## the reaction Mo(CH2CHCH2)Cp(CO)2* + H* → Mo(CH2CHCH2)(CO)2* + CpH* on Mo(321)
optB88-vdW//rev-vdW-DF2 results
remark: this method puts whole depositions too far uphill
surface reaction energy ΔE, each adsorbate in its own cell: -0.48 eV

## clean (0001) facet of Ru, reaction [C3H7O]* + Hf(NMe2)4 → NMe2* + [C3H7O]Hf(NMe2)3 (Hf(NMe2)4 = tetrakis(dimethylamido)hafnium) at a full inhibitor layer of isopropanol (bound by iPrOH → C3H7O* + ½ H2; 3.8 per nm²), less one molecule per cell,, 1.57 nm² cell
r²SCAN+rVV10 results
remark: not checked against measurements
energy of the adsorbed products relative to the separated reactants: -1.09 eV
energy of the separated products relative to the separated reactants: 0.05 eV